Simulation summary

| Crystal | Symmetry | Theory | Result |
|---|---|---|---|
| EuAuAl | Pnma, #62 | r2SCAN | average net Bader charge per Eu atom 1.28 e; average net Bader charge per Au atom -2.35 e; average net Bader charge per Al atom 1.06 e |
| Ac₂BrF₅ | Immm, #71 | r2SCAN | average net Bader charge per Ac atom 2.47 e; average net Bader charge per Br atom -0.77 e; average net Bader charge per F atom -0.83 e |
| ZrFePt₂ | P4/mmm, #123 | r2SCAN | average net Bader charge per Zr atom 1.78 e; average net Bader charge per Fe atom 0.33 e; average net Bader charge per Pt atom -1.05 e |
| YPd₃Al₂ | P6/mmm, #191 | r2SCAN | average net Bader charge per Y atom 1.79 e; average net Bader charge per Pd atom -1.68 e; average net Bader charge per Al atom 1.62 e |
| C₆H₁₄Mo₂N₂O₈S₄Zn | P2₁, #4 | r2SCAN+rVV10 | average net Bader charge per N atom -1.15 e; average net Bader charge per H atom 0.35 e; average net Bader charge per Zn atom 1.17 e; average net Bader charge per Mo atom 1.99 e; average net Bader charge per C atom 0.65 e; average net Bader charge per O atom -1.16 e |
| Zr₆MnS₂ | P-62m, #189 | r2SCAN | average net Bader charge per Zr atom 0.83 e; average net Bader charge per Mn atom -1.67 e; average net Bader charge per S atom -1.67 e |
| ZrGaAl | P-6m2, #187 | r2SCAN | average net Bader charge per Zr atom 1.30 e; average net Bader charge per Ga atom -2.23 e; average net Bader charge per Al atom 0.93 e |
| BaAgGe₂ | Cmcm, #63 | r2SCAN | average net Bader charge per Ba atom 1.28 e; average net Bader charge per Ag atom -0.39 e; average net Bader charge per Ge atom -0.44 e |
| La₂Rh₂Cu | C2/c, #15 | r2SCAN | average net Bader charge per La atom 1.31 e; average net Bader charge per Rh atom -1.11 e; average net Bader charge per Cu atom -0.40 e |
| TbFe2B2 | I4/mmm | r2SCAN | average net Bader charge per Tb atom 1.64 e; average net Bader charge per Fe atom 0.14 e; average net Bader charge per B atom -0.96 e |
| Y2Ni3Ge | R-3m | r2SCAN | average net Bader charge per Y atom 1.51 e; average net Bader charge per Ni atom -0.76 e; average net Bader charge per Ge atom -0.74 e |
| Cs₂SrPbSb₂ | Ibam, #72 | r2SCAN+rVV10 | average net Bader charge per Cs atom 0.70 e; average net Bader charge per Sr atom 1.33 e; average net Bader charge per Pb atom 0.22 e; average net Bader charge per Sb atom -1.47 e |
| Mn3Pt | P-4m2 | r2SCAN | average net Bader charge per Mn atom 0.54 e; average net Bader charge per Pt atom -1.61 e |
| Pd₂Pt₃Cu₂ | C2/m, #12 | r2SCAN | average net Bader charge per Pd atom -0.06 e; average net Bader charge per Pt atom -0.19 e; average net Bader charge per Cu atom 0.34 e |
| Pt₁₅ZnSn₄ | P4/mmm, #123 | r2SCAN | average net Bader charge per Pt atom -0.38 e; average net Bader charge per Zn atom 0.78 e; average net Bader charge per Sn atom 1.25 e |
| K₂AgInF₆ | R-3, #148 | r2SCAN | average net Bader charge per K atom 0.90 e; average net Bader charge per Ag atom 0.80 e; average net Bader charge per In atom 2.16 e; average net Bader charge per F atom -0.79 e |